Q: What does r2SCAN give for amorphous Fe40B30Co30 (remark: a learned potential made the glass)?
A: The mass density is 7.534 g/cc, the mean coordination number ⟨r⟩ is 12.0, the average distance between bonded atoms is 2.390 Å and the formation energy per atom is -0.0368 eV atom⁻¹.

Task: estimate the r²SCAN+rVV10 result for amorphous Zn52Ge30Si18 oxide (remark: a learned potential made the glass).
Answer: mass density 4.515 g/cc, Young's modulus 81.8 GPa, ⟨CN_cation⟩ 4.27, average distance between bonded atoms 1.866 Å and formation energy per atom -1.94 eV atom⁻¹

Task: estimate the r2SCAN result for a-Ta-Ge-O (cation ratio Ta:Ge = 61:39) (remark: a learned potential made the glass).
Answer: static relative permittivity 12.5

Q: What does r²SCAN+rVV10 give for amorphous Si63Ca14Zn12B11 oxide (remark: a learned potential made the glass)?
A: The mass density is 2.607 g/cc, the Young's modulus is 57.8 GPa, the ⟨CN_cation⟩ is 4.19, the average distance between bonded atoms is 1.804 Å and the formation energy per atom is -2.85 eV atom⁻¹.

Q: What does r2SCAN give for a-Si0.36B0.3N0.34:H (50 at.% H, 2.153 g/cc) (remark: a learned potential made the glass)?
A: The static relative permittivity is 8.47.

Q: What does r²SCAN with HSE06's shift give for a-Al-Hf-O (cation ratio Al:Hf = 91:9) (remark: a learned potential made the glass)?
A: The calculated E_Tauc is 6.01 eV and the index of refraction at 633 nm is 1.724.

Q: What does r2SCAN give for a-(Ti0.5Zr0.5)O2 (remark: a learned potential made the glass)?
A: The static relative permittivity is 26.9.

Q: What does r²SCAN+rVV10 give for a-Se-Ga-Ge (25 at.% Ga and 10 at.% Ge, balance Se) (remark: a learned potential made the glass)?
A: The mass density is 4.586 g/cc, the Young's modulus is 27.3 GPa, the mean coordination number ⟨r⟩ is 2.94, the average distance between bonded atoms is 2.413 Å and the formation energy per atom is -0.417 eV atom⁻¹.

Q: What does r²SCAN with HSE06's shift give for amorphous In31Zn26Sn23W20 oxide (remark: a learned potential made the glass)?
A: The calculated E_Tauc is 3.33 eV and the index of refraction at 633 nm is 2.060.

Q: What does r2SCAN give for a-Si23.1La15.4O46.2N15.4 (remark: a learned potential made the glass)?
A: The static relative permittivity is 13.3.

Task: estimate the r2SCAN result for a-Si35.3Al3.5O31.8N29.4 (remark: a learned potential made the glass).
Answer: static relative permittivity 6.23

Q: What does r²SCAN+rVV10 give for a-Se-Sn-Ge (9 at.% Sn and 5 at.% Ge, balance Se) (remark: a learned potential made the glass)?
A: The mass density is 4.341 g/cc, the Young's modulus is 12.8 GPa, the mean coordination number ⟨r⟩ is 2.30, the average distance between bonded atoms is 2.433 Å and the formation energy per atom is -0.0523 eV atom⁻¹.

Q: What does r²SCAN with HSE06's shift give for a-Te-As-Sb (26 at.% As and 24 at.% Sb, balance Te) (remark: a learned potential made the glass; this method failed a lab check: Tauc gap, between like materials)?
A: The calculated E_Tauc is 0.595 eV.

Task: estimate the r2SCAN result for amorphous Si57K18Al13Ge12 oxide (remark: a learned potential made the glass).
Answer: static relative permittivity 5.23

Q: What does r2SCAN give for a-Ta-Ge-La-Si-O (cation ratio Ta:Ge:La:Si = 50:28:11:11) (remark: a learned potential made the glass)?
A: The static relative permittivity is 12.1.

Q: What does r²SCAN with HSE06's shift give for a-Si22.1Al18.8O32.5N26.6 (remark: a learned potential made the glass)?
A: The calculated E_Tauc is 5.00 eV and the index of refraction at 633 nm is 1.816.